crystal  space group  method  remark  E_form [eV atom⁻¹]  experiment
Zn2Ge2As3P  C2  SCAN  doubtful: it includes the strain energy of another functional's geometry  -0.21  -
fluorite-type LuH2  -  PBE  -  -0.65  formation enthalpy = -49.5 kcal/mol (from dissociation pressures)